ordered PbGe0.25Sn0.75 (Cmm2), +3.6% strain along [001], no Poisson relaxation; r2SCAN+SOC; density of states within about 0.2 eV of the Fermi level: 0.155 states/eV per atom; energy relative to the unstrained cell: 6.957 meV/atom; uniaxial stress, positive in tension: 1.655 GPa
SeSi2TeZr2 (P4mm), -1% biaxial strain parallel to (110); LAK; density of states within about 0.2 eV of the Fermi level: 0.117 states/eV per atom
MoNbTa (Imma); HSEsol; density of states within about 0.2 eV of the Fermi level: 0.349 states/eV per atom
SrAuZn2Ge (I4mm); OFR2; density of states within about 0.2 eV of the Fermi level: 0.306 states/eV per atom